Computed values

Crystal	Symmetry	Theory	Result
BaPt	P63/mmc	r²SCAN	volume-normalised absorption cross-section of a small spherical particle in water over 400–700 nm 15 μm²/μm³; volume-normalised absorption cross-section of a small spherical particle in water over 700–1350 nm 8.0 μm²/μm³
Sr2Au	Cmc21	r²SCAN	average Bader charge of Sr 1.05 e; average Bader charge of Au -2.10 e
NaSbP2S6	P21/c	r²SCAN	second-order elastic constant C46 -2.7 GPa
LaIrAs	I41md	r²SCAN	unscreened free-carrier plasma energy ħω_p 3.05 eV; smallest principal value of unscreened ħω_p 2.69 eV; lowest plasmon frequency 14.37 eV; solar absorptivity of the opaque material 52 %; visible light transmission (VLT) through a 10 nm film 27 %; spectral width of the hyperbolic regime 0.00 eV